First-principles data

We ran DFT (r2SCAN) on SrYMg₄Pt₂ (Amm2) and found that its electronic DOS in a window of about ±0.2 eV centered on the Fermi energy is 0.552 states/eV per atom.
We ran SOGGA on Ru₇Mo₃ (P6̄m2) (at the lattice parameters of Ru₇Co₃) and found that its electronic DOS in a window of about ±0.2 eV centered on the Fermi energy is 0.805 states/eV per atom.
We ran DFT (PBEsol) on BaLaFeNbO₆ (Cm) and found that its electronic DOS in a window of about ±0.2 eV centered on the Fermi energy is 0.349 states/eV per atom, its DOS spin polarization near EF is -100 % and its maximum spin magnetic moment on a single atom is 3.587 Bohr magnetons.
When Cu₃Li (Pm3̄m) is calculated with DFT (r2SCAN), the electronic DOS in a window of about ±0.2 eV centered on the Fermi energy is 0.309 states/eV per atom.
When CrVAl (I4mm) is calculated with optB88-vdW, the electronic DOS in a window of about ±0.2 eV centered on the Fermi energy is 0.665 states/eV per atom and the Fermi-surface average of vF is 2.718 10⁵ m/s.
When Co₅Pt₂Ni (R3m) is calculated with DFT (PBEsol), the electronic DOS in a window of about ±0.2 eV centered on the Fermi energy is 1.054 states/eV per atom, the DOS spin polarization near EF is -68.80 % and the maximum spin magnetic moment on a single atom is 1.813 Bohr magnetons.
We ran DFT (PBEsol) on NaLiVF₆ (P312) and found that its electronic DOS in a window of about ±0.2 eV centered on the Fermi energy is 0.839 states/eV per atom, its DOS spin polarization near EF is 100 % and its maximum spin magnetic moment on a single atom is 0.966 Bohr magnetons.
We ran DFT (LDA) on Ta2NbS6 (P-31m) and found that its electronic DOS in a window of about ±0.2 eV centered on the Fermi energy is 0.528 states/eV per atom.
When BaYCu₂Sn₂ (P3̄m1) (at the lattice parameters of BaYCu₂Pb₂) is calculated with DFT (PBEsol), the electronic DOS in a window of about ±0.2 eV centered on the Fermi energy is 0.456 states/eV per atom.
When Re2CrMn3 (R-3m) is calculated with HSE12s, the electronic DOS in a window of about ±0.2 eV centered on the Fermi energy is 0.521 states/eV per atom.
We ran hybrid DFT (HSE06) on Pd2NiIn (P4/mmm) and found that its electronic DOS in a window of about ±0.2 eV centered on the Fermi energy is 0.475 states/eV per atom, its DOS spin polarization near EF is -64.39 %, its G_Hill is 56.27 GPa, its Young's modulus (Voigt–Reuss–Hill average) is 149.4 GPa, its elastic constant C11 is 214.2 GPa and its elastic constant C12 is 99.55 GPa.
We ran DFT (r2SCAN) on ordered Ta₀.₅Nb₁.₅RuSi₂ (Cm) and found that its electronic DOS in a window of about ±0.2 eV centered on the Fermi energy is 0.579 states/eV per atom.
We ran DFT (r2SCAN) on Ti₃Si (Pmmn) and found that its electronic DOS in a window of about ±0.2 eV centered on the Fermi energy is 0.683 states/eV per atom.
We ran DFT (PBEsol) on Mn₅Pt (P6̄2m) (at the lattice parameters of Mn₅Ni) and found that its electronic DOS in a window of about ±0.2 eV centered on the Fermi energy is 1.113 states/eV per atom, its G_Hill is 197.9 GPa, its Young's modulus (Voigt–Reuss–Hill average) is 515.8 GPa, its elastic constant C11 is 692.8 GPa, its elastic constant C12 is 354.6 GPa and its elastic constant C13 is 263.4 GPa.
When LaPd₄Al₃ (R3̄m) is calculated with hybrid DFT (HSE06), the electronic DOS in a window of about ±0.2 eV centered on the Fermi energy is 0.380 states/eV per atom.
When La2Au4AgSn3 (P-4m2) is calculated with DFT (r2SCAN), the electronic DOS in a window of about ±0.2 eV centered on the Fermi energy is 0.475 states/eV per atom.